Simulation summary

crystal, space group, case, functional, remark, K_0 [GPa]
tetragonal Al2B2Os, "P4/mbm, no. 127", -, DFT-HSE06, -, 246
tetragonal CuO2Tl, "P-4m2, no. 115", -, BEEF-vdW, -, 69
tetragonal Ag5Ca4Sr, "P4/mmm, no. 123", -, DFT-PBEsol, -, 40
In7NAs3Sb3, R3m, -, MACE-MPA-0 (machine-learned potential), -, 47
tetragonal FePd4Sc5, "P4/mmm, no. 123", -, SevenNet-l3i5 (machine-learned potential), -, 116
NbAg2, Immm, on the lattice of NbPt2, DFT-PBEsol, -, 224
trigonal Al2Mn6O, "P-3m1, no. 164", -, MACE-MPA-0 (machine-learned potential), -, 64
tetragonal B2CoFe2, "P4/mbm, no. 127", -, SevenNet-0 (machine-learned potential), doubtful: it relaxed to a cell whose proportions differ from the given one's by over 8%, 255
rhombohedral NiSiSrZn, "R3m, no. 160", -, SevenNet-l3i5 (machine-learned potential), -, 64
monoclinic I12OsS2, "C2/m, no. 12", -, rVV10, -, 13
hexagonal MoN2Zr, "P-6, no. 174", -, PET-OMat-S (machine-learned potential), -, 262
hexagonal Al6Ga2Rh, "P-62m, no. 189", -, PET-OMat-S (machine-learned potential), -, 84
trigonal Hg3S6Se2Zn5, "P3m1, no. 156", -, PET-MAD-S 1.6 (machine-learned potential), -, 63
TaFe2, Fd-3m, -, DFT-HSE06, -, 168
trigonal Al3Ni5, "P3m1, no. 156", -, EAM (force field), doubtful: it relaxed to a cell whose proportions differ from the given one's by over 8%, 83
Mo3V, Cmcm, -, PET-OMat-S (machine-learned potential), -, 235